Calculated properties

Calculations on Mn4ZnN3 (P63/mmc) with r2SCAN yield an electronic density of states near the Fermi level (within about 0.4 eV) of 0.526 states/eV per atom, a spin polarisation near the Fermi level of 20.66 % and a largest atomic spin magnetic moment of 3.006 μ_B. Calculations on substitutional Cd on the Mg site (CdMg) in Au2 Mg1 Y1 (Fm-3m, no. 225) (1-in-8 replacement) with PBEsol yield an electronic density of states near the Fermi level (within about 0.4 eV) of 0.518 states/eV per atom. With r2SCAN, we obtain for Hf2 N5 Ti1 W2 (Imm2, no. 44) an electronic density of states near the Fermi level (within about 0.4 eV) of 0.332 states/eV per atom. With r2SCAN+SOC, we obtain for L10 VIr (P4/mmm) an electronic density of states near the Fermi level (within about 0.4 eV) of 1.044 states/eV per atom. Calculations on Ag4 Cd6 Sr1 (P-6m2, no. 187) with HSE06 yield an electronic density of states near the Fermi level (within about 0.4 eV) of 0.367 states/eV per atom. With r2SCAN+D3(BJ), we obtain for Ta1 Te5 (Cmcm, no. 63) an electronic density of states near the Fermi level (within about 0.4 eV) of 0.424 states/eV per atom. With LDA, we obtain for YNiO3 (Pnma) an electronic density of states near the Fermi level (within about 0.4 eV) of 0.392 states/eV per atom, a spin polarisation near the Fermi level of -6.66 % and a largest atomic spin magnetic moment of 0.405 μ_B. When YNiO3 (monoclinic perovskite, P21/c) is measured, the ordered moment is 1.4 μB (for Ni, Ni2+ site of charge-disproportionated structure). Calculations on a neutral La-on-Ga antisite defect (LaGa) (site 1 of 3) in Al1 Cu3 Ga4 La2 (P-4m2, no. 115) (30-atom simulation cell) with HSEsol yield an electronic density of states near the Fermi level (within about 0.4 eV) of 0.344 states/eV per atom. With HSE06, we obtain for a neutral Au-site vacancy (VAu) in Au2 Ni1 Zn1 (P4/mmm, no. 123) (32-atom simulation cell) an electronic density of states near the Fermi level (within about 0.4 eV) of 0.266 states/eV per atom. Calculations on Hf1 Nb1 Rh6 (P-6m2, no. 187) with PBEsol yield an electronic density of states near the Fermi level (within about 0.4 eV) of 0.823 states/eV per atom. Calculations on ZrNbCAs (P-3m1) with HISS yield an electronic density of states near the Fermi level (within about 0.4 eV) of 0.182 states/eV per atom. With rev-vdW-DF2, we obtain for a neutral Se vacancy in PtSeTe (P-3m1) (24-atom cell) an electronic density of states near the Fermi level (within about 0.4 eV) of 0.388 states/eV per atom.